Simulation summary

Q: What does PET-OMAD-S (machine-learned potential) give for PtZn in Pmmn?
A: The Hill shear modulus is 44.92 GPa, the Young's modulus (Voigt–Reuss–Hill average) is 124.2 GPa, the Voigt-Reuss-Hill Poisson ratio ν_VRH is 0.382, the longitudinal wave speed cL in a polycrystal is 3.944 km s⁻¹, the transverse wave speed cT in a polycrystalline solid is 1.721 km s⁻¹ and the elastic Debye temperature θD is 238.6 K.

Task: estimate the EAM (force field) result for tetragonal Pt₆Cu₃NiAl₆ in I4mm (remark: doubtful: it relaxed to a cell whose proportions differ from the given one's by over 8%).
Answer: Hill shear modulus 53.60 GPa, Young's modulus (Voigt–Reuss–Hill average) 144.2 GPa, maximum zone-centre vibrational frequency of the computational cell 344.4 cm^-1, E_mix (ref. Pt₃Cu₂Al₃ and Pt₃Ni₂Al₃, both P4mm) 2.487 meV/atom, Voigt-Reuss-Hill Poisson ratio ν_VRH 0.345 and longitudinal wave speed cL in a polycrystal 4.446 km s⁻¹

Q: What does GGA-PBEsol give for rhombohedral GaAl₃P₃Sb in R3m?
A: The Hill shear modulus is 41.18 GPa, the Young's modulus (Voigt–Reuss–Hill average) is 104.5 GPa, the C11 is 137.0 GPa and the C12 is 47.54 GPa.

Q: What does SevenNet-0 (machine-learned potential) give for trigonal InAl₂P₂Sb in P3m1?
A: The Hill shear modulus is 21.32 GPa, the Young's modulus (Voigt–Reuss–Hill average) is 57.25 GPa, the C11 is 87.45 GPa, the C12 is 40.38 GPa, the C13 is 46.91 GPa and the C33 is 106.5 GPa.

Q: What does PET-MAD-S 1.6 (machine-learned potential) give for tetragonal CaScPt₂Al in I-4m2?
A: The Hill shear modulus is 29.54 GPa, the Young's modulus (Voigt–Reuss–Hill average) is 80.11 GPa, the C11 is 113.2 GPa, the C12 is 75.38 GPa, the C13 is 77.74 GPa and the C33 is 156.7 GPa.

Q: What does PET-OMat-S (machine-learned potential) give for monoclinic TaV₃Fe₄P₄ in Pm?
A: The Hill shear modulus is 129.3 GPa, the Young's modulus (Voigt–Reuss–Hill average) is 327.5 GPa, the maximum zone-centre vibrational frequency of the computational cell is 444.3 cm^-1, the E_mix (ref. VFeP and TaFeP, both Pnma) is 3.286 meV/atom, the Voigt-Reuss-Hill Poisson ratio ν_VRH is 0.266 and the longitudinal wave speed cL in a polycrystal is 7.128 km s⁻¹.

Task: estimate the SevenNet-l3i5 (machine-learned potential) result for monoclinic Hf₅ZrC₄N₂ in C2/m.
Answer: Hill shear modulus 142.1 GPa, Young's modulus (Voigt–Reuss–Hill average) 355.2 GPa, maximum zone-centre vibrational frequency of the computational cell 684.0 cm^-1, E_mix (ref. Zr₃C₂N and Hf₃C₂N, both P-3m1) 1.492 meV/atom, Voigt-Reuss-Hill Poisson ratio ν_VRH 0.250 and longitudinal wave speed cL in a polycrystal 6.011 km s⁻¹

Task: estimate the MACE-MPA-0 (machine-learned potential) result for AgPd7Al in Imm2.
Answer: Hill shear modulus 42.64 GPa, Young's modulus (Voigt–Reuss–Hill average) 116.2 GPa, maximum zone-centre vibrational frequency of the computational cell 201.8 cm^-1, E_mix (ref. Pd₈Al and Ag₈Al, both I4/mmm) -20.22 meV/atom, Voigt-Reuss-Hill Poisson ratio ν_VRH 0.363 and longitudinal wave speed cL in a polycrystal 4.342 km s⁻¹

Task: estimate the HSE result for tetragonal Rb₂OsO₄ in I-42m.
Answer: Hill shear modulus 3.37 GPa, Young's modulus (Voigt–Reuss–Hill average) 9.42 GPa, C11 28.52 GPa, C12 11.48 GPa, C13 10.47 GPa and C33 18.92 GPa

Task: estimate the rVV10 result for orthorhombic ZrSnS₄ in Pmc2₁.
Answer: Hill shear modulus 17.92 GPa, Young's modulus (Voigt–Reuss–Hill average) 46.01 GPa and Voigt-Reuss-Hill Poisson ratio ν_VRH 0.284

Task: estimate the MACE-MPA-0 (machine-learned potential) result for La2O3 in R-3c.
Answer: Hill shear modulus 37.63 GPa, Young's modulus (Voigt–Reuss–Hill average) 100.2 GPa, C11 186.6 GPa, C12 102.2 GPa, C13 65.40 GPa and C33 107.6 GPa

Q: What does PET-MAD-S 1.6 (machine-learned potential) give for AlIn3S4 in Pm (remark: doubtful: it relaxed to a cell whose proportions differ from the given one's by over 8%)?
A: The Hill shear modulus is 15.79 GPa, the Young's modulus (Voigt–Reuss–Hill average) is 38.69 GPa, the maximum zone-centre vibrational frequency of the computational cell is 418.0 cm^-1, the E_mix (ref. InS and AlS, both Pnnm) is 10.35 meV/atom, the Voigt-Reuss-Hill Poisson ratio ν_VRH is 0.225 and the longitudinal wave speed cL in a polycrystal is 3.239 km s⁻¹.

Task: estimate the GGA-PBEsol result for monoclinic gold(III) phosphate in C2/c.
Answer: Hill shear modulus 16.46 GPa, Young's modulus (Voigt–Reuss–Hill average) 41.65 GPa, Voigt-Reuss-Hill Poisson ratio ν_VRH 0.265, longitudinal wave speed cL in a polycrystal 3.034 km s⁻¹, transverse wave speed cT in a polycrystalline solid 1.716 km s⁻¹ and elastic Debye temperature θD 233.2 K

Task: estimate the PET-MAD-S 1.6+D3(BJ) (machine-learned potential) result for In3GaP2Sb2 in Amm2.
Answer: Hill shear modulus 26.12 GPa, Young's modulus (Voigt–Reuss–Hill average) 67.74 GPa, maximum zone-centre vibrational frequency of the computational cell 308.9 cm^-1, Voigt-Reuss-Hill Poisson ratio ν_VRH 0.297, calculated Vickers hardness (empirical relation) 3.944 GPa and longitudinal wave speed cL in a polycrystal 4.128 km s⁻¹

Task: estimate the LDA result for orthorhombic SnSO in Imma.
Answer: Hill shear modulus 36.80 GPa, Young's modulus (Voigt–Reuss–Hill average) 92.02 GPa, Voigt-Reuss-Hill Poisson ratio ν_VRH 0.250, longitudinal wave speed cL in a polycrystal 4.668 km s⁻¹, transverse wave speed cT in a polycrystalline solid 2.694 km s⁻¹ and elastic Debye temperature θD 338.5 K

Q: What does EAM (force field) give for monoclinic Pt₂Au₃Ag₂ in C2/m?
A: The Hill shear modulus is 34.96 GPa, the Young's modulus (Voigt–Reuss–Hill average) is 97.83 GPa, the Voigt-Reuss-Hill Poisson ratio ν_VRH is 0.399, the longitudinal wave speed cL in a polycrystal is 3.443 km s⁻¹, the transverse wave speed cT in a polycrystalline solid is 1.410 km s⁻¹ and the elastic Debye temperature θD is 188.0 K.

Task: estimate the rigid-ion Morse (force field) result for triclinic Mg₄ZrTi₃O₁₂ in P-1.
Answer: Hill shear modulus 101.8 GPa, Young's modulus (Voigt–Reuss–Hill average) 257.8 GPa, maximum zone-centre vibrational frequency of the computational cell 861.3 cm^-1, Voigt-Reuss-Hill Poisson ratio ν_VRH 0.266, longitudinal wave speed cL in a polycrystal 8.761 km s⁻¹ and transverse wave speed cT in a polycrystalline solid 4.949 km s⁻¹

Q: What does MACE-MPA-0 (machine-learned potential) give for tetragonal Ti₈Ta₄CoNi₃ in I4/mmm?
A: The Hill shear modulus is 35.87 GPa, the Young's modulus (Voigt–Reuss–Hill average) is 99.87 GPa, the maximum zone-centre vibrational frequency of the computational cell is 243.0 cm^-1, the E_mix (ref. Ti₂TaNi and Ti₂TaCo, both P4/mmm) is 1.333 meV/atom, the Voigt-Reuss-Hill Poisson ratio ν_VRH is 0.392 and the longitudinal wave speed cL in a polycrystal is 4.742 km s⁻¹.

Task: estimate the HSE result for cubic BeZn₃S₄ in P-43m.
Answer: Hill shear modulus 40.80 GPa, Young's modulus (Voigt–Reuss–Hill average) 104.7 GPa, C11 115.8 GPa, C12 62.60 GPa, C44 54.35 GPa and Voigt-Reuss-Hill Poisson ratio ν_VRH 0.283

Q: What does MACE-MPA-0 (machine-learned potential) give for Zr5Se4 in I4/m?
A: The Hill shear modulus is 40.43 GPa, the Young's modulus (Voigt–Reuss–Hill average) is 104.7 GPa, the C11 is 127.8 GPa, the C12 is 62.45 GPa, the C13 is 57.46 GPa and the C33 is 156.4 GPa.

Q: What does PET-MAD-S 1.6+D3(BJ) (machine-learned potential) give for monoclinic Al₅InGa₂P₂As₆ in Cm?
A: The Hill shear modulus is 39.57 GPa, the Young's modulus (Voigt–Reuss–Hill average) is 100.1 GPa, the maximum zone-centre vibrational frequency of the computational cell is 439.4 cm^-1, the E_mix (ref. In₃GaPAs₃ and Al₃GaPAs₃, both P3m1) is 2.662 meV/atom, the Voigt-Reuss-Hill Poisson ratio ν_VRH is 0.265 and the calculated Vickers hardness (empirical relation) is 5.975 GPa.

Task: estimate the MACE-MPA-0 (machine-learned potential) result for ScZrTiAl in P4/nmm.
Answer: Hill shear modulus 48.07 GPa, Young's modulus (Voigt–Reuss–Hill average) 123.6 GPa, C11 139.3 GPa, C12 97.85 GPa, C13 70.53 GPa and C33 119.9 GPa

Task: estimate the PET-OMAD-S+D3(BJ) (machine-learned potential) result for orthorhombic MgZnO₂ in Pmmn.
Answer: Hill shear modulus 99.74 GPa, Young's modulus (Voigt–Reuss–Hill average) 254.8 GPa, Voigt-Reuss-Hill Poisson ratio ν_VRH 0.277, longitudinal wave speed cL in a polycrystal 7.732 km s⁻¹, transverse wave speed cT in a polycrystalline solid 4.292 km s⁻¹ and elastic Debye temperature θD 676.1 K

Task: estimate the PET-OMat-S (machine-learned potential) result for Sr4Pd8Bi3Sb in Fmm2.
Answer: Hill shear modulus 15.66 GPa, Young's modulus (Voigt–Reuss–Hill average) 41.25 GPa, maximum zone-centre vibrational frequency of the computational cell 173.3 cm^-1, E_mix (ref. SrPd₂Bi and SrPd₂Sb, both Pmmn) 0.312 meV/atom, Voigt-Reuss-Hill Poisson ratio ν_VRH 0.317 and longitudinal wave speed cL in a polycrystal 2.688 km s⁻¹

Q: What does HSE give for Y4Si3GeO14 in P21?
A: The Hill shear modulus is 68.63 GPa, the Young's modulus (Voigt–Reuss–Hill average) is 179.1 GPa, the E_mix (ref. Y₂Ge₂O₇ and Y₂Si₂O₇, both P43212) is 1.914 meV/atom, the Voigt-Reuss-Hill Poisson ratio ν_VRH is 0.305, the longitudinal wave speed cL in a polycrystal is 7.377 km s⁻¹ and the transverse wave speed cT in a polycrystalline solid is 3.909 km s⁻¹.

Task: estimate the MACE-MPA-0 (machine-learned potential) result for rhombohedral TlInB₂O₆ in R-3.
Answer: Hill shear modulus 54.09 GPa, Young's modulus (Voigt–Reuss–Hill average) 142.8 GPa, maximum zone-centre vibrational frequency of the computational cell 1126 cm^-1, E_mix (ref. InBO₃ and TlBO₃, both R-3c) -2.214 meV/atom, Voigt-Reuss-Hill Poisson ratio ν_VRH 0.320 and longitudinal wave speed cL in a polycrystal 5.675 km s⁻¹

Q: What does EAM (force field) give for Ag2Cu7 in P-31m?
A: The Hill shear modulus is 18.02 GPa, the Young's modulus (Voigt–Reuss–Hill average) is 51.26 GPa, the C11 is 147.3 GPa, the C12 is 94.36 GPa, the C13 is 85.24 GPa and the C33 is 170.7 GPa.

Task: estimate the PET-OMat-S (machine-learned potential) result for tetragonal PdGa₄Al in I4/mcm.
Answer: Hill shear modulus 34.93 GPa, Young's modulus (Voigt–Reuss–Hill average) 91.02 GPa, C11 134.8 GPa, C12 28.38 GPa, C13 51.93 GPa and C33 169.5 GPa

Task: estimate the MACE-MPA-0 (machine-learned potential) result for tetragonal La₄In₂O in I4/mmm.
Answer: Hill shear modulus 20.88 GPa, Young's modulus (Voigt–Reuss–Hill average) 55.19 GPa, C11 86.83 GPa, C12 36.69 GPa, C13 35.07 GPa and C33 77.94 GPa

Q: What does MACE-MPA-0 (machine-learned potential) give for monoclinic Ba₄Ca₂SnGeTe₈ in C2/m?
A: The Hill shear modulus is 20.76 GPa, the Young's modulus (Voigt–Reuss–Hill average) is 52.29 GPa, the maximum zone-centre vibrational frequency of the computational cell is 163.2 cm^-1, the E_mix (ref. Ba₂CaSnTe₄ and Ba₂CaGeTe₄, both P2/m) is 0.318 meV/atom, the Voigt-Reuss-Hill Poisson ratio ν_VRH is 0.259 and the longitudinal wave speed cL in a polycrystal is 3.541 km s⁻¹.

Q: What does PET-MAD-S 1.6 (machine-learned potential) give for trigonal HfTi₃C₂As₂ in P3m1?
A: The Hill shear modulus is 125.5 GPa, the Young's modulus (Voigt–Reuss–Hill average) is 298.0 GPa, the C11 is 289.2 GPa, the C12 is 74.83 GPa, the C13 is 93.31 GPa and the C33 is 333.0 GPa.

Task: estimate the SevenNet-l3i5 (machine-learned potential) result for Pd4Pt4Sn in I4/mmm.
Answer: Hill shear modulus 44.27 GPa, Young's modulus (Voigt–Reuss–Hill average) 123.0 GPa, C11 285.8 GPa, C12 121.9 GPa, C13 162.1 GPa and C33 213.4 GPa